Calculated properties

Q: What does r2SCAN ΔSCF on r2SCAN+rVV10 geometries give for a C atom (in a molecule with no bond to the surface; bonded to 2 H and 2 C; one of 2 alike) of intact adsorbed 3-hexyne on hydroxylated α-Al2O3(0001), with 15.3 bridging OH per nm² (coverage 0.73 per nm²) (remark: not checked against measurements)?
A: The core-level C 1s binding-energy shift (relative to C bonded to 2 H and 2 C in gaseous hexyne) is -1.03 eV, the initial-state part of the C 1s shift (relative to C bonded to 2 H and 2 C in gaseous hexyne) is -0.17 eV and the final-state (screening) part of the C 1s shift (relative to C bonded to 2 H and 2 C in gaseous hexyne) is -0.86 eV.